[PET-OMat-S (machine-learned potential)] tetragonal BaTi2Sb2S in No. 123, neutral Ti vacancy defect, supercell size: 24 atoms, reference: pure elements: defect formation enthalpy ΔHf = 0.50 eV
[r²SCAN+D3(BJ)] trigonal SnSi2(11-20) in No. 156, d_slab = 8.2 Å, hydrogen termination: E_vac − E_CBM = 3.36 eV
[DFT (PBEsol)] InGa5N6 in P3m1, neutral N vacancy (site 5 of 6), 36-atom cell (remark: doubtful: the moment doesn't fit the electron count, so bands are partly filled on this k-mesh): total spin magnetic moment of the cell = 0.875 μB, maximum local spin moment = 0.088 μB
[DFT (PBEsol)] K5NaSb2 in P3m1 (remark: doubtful): harmonic mean of the directional hole effective masses = 1.291 m₀